Simulation summary

formula	system	functional	remark	shortest adsorbate-surface F(ads)···Al(surf) contact (non-bonded) [Å]	maximum change in S–F bond length upon adsorption [Å]
SF6 adsorbed on amorphous Al2O3 with 7.2 OH per nm²	coverage 0.90 per nm², intact	r2SCAN+rVV10	one small patch, and a learned potential made the glass; the surface is metastable, as it has a lower form; a bond of the surface opens	3.15	0.016